Computed values

formula & symmetry & case & functional & near-Fermi-level density of states (DOS, window half-width ≈ 0.4 eV) [states/eV per atom] & spin polarisation in the vicinity of the Fermi level [%] & net spin magnetisation per cell [Bohr magnetons] & highest spin moment of any atom [Bohr magnetons] \\
\hline
ZrVO4 & P2/c & neutral V vacancy, 24-atom cell & GGA-PBEsol & 0.288 & -38.64 & 0.996 & 0.269 \\